Calculated properties

crystal & case & method & remark & result \\
\hline
Al(CH2CHCH2)(C2H5)2 adsorbed on Al/Rh-terminated RhAl(110) & - & rev-vdW-DF2 & this method missed its lab check & E$_{ads}$ (negative if bound) -2.36 eV; formation energy referenced to solid Al and gas-phase CH$_4$ and H$_2$ 3.79 eV \\
SiF$_2$I* → SiFI* + F* on the Ni/Si-terminated NiSi(010) surface (lattice parameters b < a < c) & - & harmonic transition-state theory on r²SCAN+rVV10//rev-vdW-DF2 & the same calculation in rev-vdW-DF2 missed its lab check on barriers & log10 of the forward rate constant in s⁻¹ at 200 °C 8.0; log10 of the forward rate constant in s⁻¹ at 300 °C 8.8; log10 of the forward rate constant in s⁻¹ at 400 °C 9.4; log10 of the reverse rate coefficient in s⁻¹ per surface site at 300 °C, for unit coverages of the reacting species 2.1 \\
IrCl(CO)$_2$ adspecies on the Si-terminated (011) surface of IrSi (cell axes b < a < c) & - & optB88-vdW//rev-vdW-DF2 & the same calculation in rev-vdW-DF2 missed its lab check & formation energy (reference states: Ir(s), CH$_4$(g), H$_2$O(g), HCl(g), H$_2$(g)) 1.41 eV \\
aqueous half-reaction [Ru(C4H4O6)(H2O)4]⁺ + e⁻ ⇌ [Ru(C4H4O6)(H2O)3] + H2O & ligand, in any protonation state: L-tartrate & ωB97M-V/SMD//B3LYP-D4 with no outer waters and a literature proton hydration energy & this method missed its lab check; the method's mean absolute error on like measurements is 0.49 V & E° vs SHE 0.40 V \\
the reaction Zn(C2H5)2* + MoOF4* → Zn(C2H5)2F* + MoOF3* on Mo(110) & - & optB88-vdW//rev-vdW-DF2 & this method puts whole depositions too far uphill; a bond is so stretched that an adsorbate may be little more than its pieces & surface reaction energy ΔE, each adsorbate in its own cell -0.36 eV \\
Pca2_1 Hf$_{0.5}$Zr$_{0.5}$O$_2$:(Gd,Ce) with 6.25% Gd and 3.12% Ce on the cation sublattice and 1.56% charge-compensating V_O on the O sublattice & relaxed lattice parameters and positions (zero stress), one Zr$_{15}$Hf$_{14}$Gd$_2$CeO$_{63}$ SQS, no configurational averaging & GGA-PBEsol & not checked against measurements & polycrystalline bulk modulus in the Hill approximation 206 GPa; Hill-averaged shear modulus 96 GPa \\
elementary step NO* + * → N* + O* on Ir(111) with 9.7 O/nm² pre-adsorbed & cell cross-section 1.03 nm^2 & rev-vdW-DF2 & this method missed its lab check on clean surfaces' barriers; the barrier may be too high, as the path starts above the reactants' lowest state; the layer rearranges into a higher form than its reference, and a lower one may exist; the search may have missed a lower arrangement of the layer & ΔE$_{TS}$ relative to the clean surface (gas-phase reference for both) 1.76 eV \\
amorphous Si3N4 with 4.3 NH2 and 4.3 NH per nm² & reaction N-H* + HfCp(NMe2)3 → N-Hf(C5H5)(NMe2)2* + HNMe2 (HfCp(NMe2)3 = (cyclopentadienyl)tris(dimethylamido)hafnium) at a full inhibitor layer of butyltrihydroxysilane (bound by Si(nBu)(OH)3 + NH2* → SiC4H11O3* + NH3; 3.4 per nm²), 1.16 nm² cell & r²SCAN+rVV10 & not checked against measurements; from a constrained structure, not a true saddle; its edge-sharing tetrahedra may be unusually reactive; one patch of a glass that a learned potential made; the slab has a lower form & apparent barrier (transition state vs. separated reactants) 6.18 eV; E$_{TS}$ − E$_{IS}$, with the adsorbed state as initial state (IS) 6.91 eV; transition-state energy difference between the inhibited and uninhibited surfaces (inhibited − uninhibited, each at its best site) 6.66 eV \\
the gas-phase reaction Al(C2H5)2(EtCp) → Al(cyclo[C(CH2CH2)CHCHCHCH])(C2H5) + C2H6 & - & ωB97M-V//PBE0-D3(BJ) & not checked against measurements & Δ$_r$H(298 K) 55.3 kJ mol⁻¹ \\
W vacancy on Si/W-terminated W5Si3-type W5Si3(101) & bulk-truncated surface & GGA-PBEsol & not checked against measurements; another, rearranged cut of this plane is lower; this ideal face wouldn't be stable in equilibrium & effective formation energy E$_f$,eff at T = 300 °C, referenced to the stoichiometric bulk 0.46 eV \\
dissociative electron ionisation of isolated S(OH)$_2$ (products: S(OH), OH⁺, 2 e⁻) & - & CCSD(T)//ωB97X-D3(BJ) & not checked against measurements & thermodynamic threshold (T = 0 K) 16.04 eV \\
β-Ga$_2$O$_3$ & interstitial carbon atom, overall spin moment 0 μB when the defect charge is +4, 1 μB when it is +3 & HSE & one charge is never the lowest (negative U); the host also self-traps holes; such barriers missed their lab check, and real ones can be far lower & E$_b$,p (classical, CC diagram, q = +3 before capture) 0.03 eV \\